Formula & Space group & Method & Result \\
\hline
NaTlMnBr4 & P21/m & r2SCAN+U+rVV10 & nearest neighbours (Mn–Br) 2.48 Å; nearest neighbours (Na–Br) 2.92 Å; nearest neighbours (Tl–Br) 3.20 Å \\
SrMnRhO₆ & P312 & r2SCAN & elastic constant (C11) 221 GPa; elastic constant (C12) 111 GPa; elastic constant (C13) 65.8 GPa; elastic constant (C33) 115 GPa; elastic constant (C44) 42.5 GPa; elastic constant (C15) -17.2 GPa \\
MgCuGa & P-62m & r2SCAN & resistivity times mean free path along worst axis 14.6 ×10⁻¹⁶ Ω m² \\
La6P2TeS3 & C2/m & r2SCAN+rVV10 & states at the Fermi level per eV per atom of its element (La 5d) 0.58; states at the Fermi level per eV per atom of its element (La 4f) 0.12; states at the Fermi level per eV per atom of its element (P 3p) 0.075; states at the Fermi level per eV per atom of its element (Te 5s) 0.002; states at the Fermi level per eV per atom of its element (Te 5p) 0.060; states at the Fermi level per eV per atom of its element (S 3p) 0.050 \\